First-principles data

compound  space group  case  theory  result
HfGeO4  I-4m2  -  HSE  theoretical direct gap Eg,dir 5.174 eV
ordered Si0.25Ge1.75Mo  Pm, monoclinic  (001) in-plane biaxial strain of +1%, no out-of-plane cell relaxation  PET-OMAD-S (machine-learned potential)  energy difference ΔE with respect to the unstrained lattice 3.690 meV per atom; mean in-plane stress (negative in compression) 3.788 GPa
demicheleite-(Br) (bismuth sulfobromide)  -  -  GLLB-SC  hole effective mass (harmonic mean over directions) 0.848 mₑ
ordered Hf0.5Zr0.5C  P4/mmm, tetragonal  -  GGA-PBEsol  density of electronic states g(E) within roughly 0.2 eV on either side of the Fermi level 0.143 states/eV per atom